Simulation summary

With GW (G₀W₀@PBE), we obtain for InGaAlP3 (Cm) (at 4 GPa) a calculated bandgap energy of 2.1 eV.
With PET-OMAD-S (machine-learned potential), we obtain for MgHg3ZnTe5 (Imm2) a cell volume per atom of 33 A^3/atom.
Calculations on TiSi2C3 (I-4m2) (-2% biaxial strain in the (001) plane) with PBE yield a ΔE vs. the undeformed cell of 9.959 meV per atom and a direction-averaged in-plane stress σip (positive for tension) of -7.180 GPa.
Calculations on In2O2ClBr (Pmm2) with SevenNet-0+D3(BJ) (machine-learned potential) yield a K0 of 27 GPa.